Calculated properties

With PBEsol, we obtain for Mg3Zn3S2Se2Te2 (C2) an energy of formation of -0.9 eV per atom.
Calculations on monoclinic Hg₂AlGa₃Se₄ (#8) with PBEsol yield an energy of formation of -0.4 eV per atom.
Calculations on tetragonal InSbSe₂ (#123) with PBEsol+D3(BJ) (remark: doubtful) yield an energy of formation of -0.3 eV per atom.
Calculations on Te4As3PCl4 (P3m1) with r2SCAN+D3(BJ) yield an energy of formation of -0.4 eV per atom.
With SCAN+rVV10, we obtain for cubic barium aluminum tantalate (#225) an energy of formation of -3.4 eV per atom.
Calculations on orthorhombic Hf₃Ti₃MoW₂Cu₃ (#44) with r²SCAN yield an energy of formation of 0.0 eV per atom.
With r²SCAN, we obtain for orthorhombic Sn₅GeC₄ (#44) an energy of formation of 0.7 eV per atom.
Calculations on Mg3ZnY2Si4 (Fmmm) with HSE06 yield an energy of formation of -0.4 eV per atom.
Calculations on orthorhombic Co₃Ga₂B₂ (#65) with r2SCAN+rVV10 (remark: doubtful: it includes the strain energy of another functional's geometry) yield an energy of formation of -0.1 eV per atom.
With vdW-DF-cx, we obtain for tetragonal Mg₂LaAg₂ (#139) (remark: doubtful: it includes the strain energy of another functional's geometry) an energy of formation of -0.2 eV per atom.
With PET-OMAD-S (machine-learned potential), we obtain for rhombohedral Ba₄As₂HBr (#166) an energy of formation of -1.2 eV per atom.
Calculations on tetragonal Mg₂PbGeAs₄ (#82) with r²SCAN yield an energy of formation of -0.3 eV per atom.
Calculations on monoclinic HfZr₂S₃Te₃ (#8) with vdW-DF3-opt1 yield an energy of formation of -1.3 eV per atom.
With vdW-DF2, we obtain for tetragonal AlHfBi (#129) an energy of formation of -0.1 eV per atom.
Calculations on tetragonal Mg₂YSi₂ (#123) with r²SCAN yield an energy of formation of -0.4 eV per atom.
Calculations on tetragonal NaCuHgSnSe₄ (#82) with HSE06 yield an energy of formation of -0.5 eV per atom.
With SCAN, we obtain for orthorhombic TiVNb₂O₈ (#71) (remark: doubtful: it includes the strain energy of another functional's geometry) an energy of formation of -2.9 eV per atom.
Calculations on tetragonal NaLiSe (#131) with PBEsol yield an energy of formation of -1.1 eV per atom.
With OFR2, we obtain for trigonal TiTa₃Nb₂C₃ (#156) an energy of formation of -0.7 eV per atom.
Calculations on trigonal BaScCu₂Si₂ (#164) with HSE06 yield an energy of formation of -0.5 eV per atom.
With MACE-MPA-0 (machine-learned potential), we obtain for tetragonal BaSrAu₄O₄ (#119) an energy of formation of -1.2 eV per atom.
With SevenNet-0 (machine-learned potential), we obtain for cubic SrPdCd₄ (#216) an energy of formation of -0.2 eV per atom.
With HSE06, we obtain for hexagonal titanium monocarbide (#187) an energy of formation of -0.2 eV per atom. When TiC (Fm-3m) is measured, the formation enthalpy is -184.1 kJ/mol (298.15 K, oxygen bomb calorimetry).
Calculations on trigonal NbHf₅C₆ (#164) with PET-OMAD-S (machine-learned potential) yield an energy of formation of -1.0 eV per atom.